compound & symmetry & method & density [g/cm³] & energy above competing phases [meV/atom] & cohesive energy [eV/atom] \\
\hline
Zn$_4$MnS$_5$ & P3m1, #156 & DFT-r2SCAN & 3.97 & 9 & 3.39 \\
ZnSi$_2$P$_2$ & I4$_1$/amd, #141 & DFT-r2SCAN & 3.17 & 67 & 3.77 \\